Computed values

crystal	system	functional	remark	result
near-interface V_O at the cation-terminated In0.5Ga0.5As(001)/Al2O3 interface	0.0 Å into the amorphous Al2O3 from interface 2, the lower cation-terminated (001) face of In0.5Ga0.5As against Al2O3, at a site bonded to 1 Al + 1 Ga + 1 In, Fermi level at the VBM of In0.5Ga0.5As, against O2 molecules	HSE06	one site in one model; not converged with the cell's size; not checked against measurements	formation energy for a defect charge of 0 3.09 eV
Rh(C2H4)Cp adsorbed on Rh(211)	-	optB88-vdW//rev-vdW-DF2	the same calculation in rev-vdW-DF2 missed its lab check	formation energy w.r.t. Rh(s) + CH4(g) + H2(g) 5.30 eV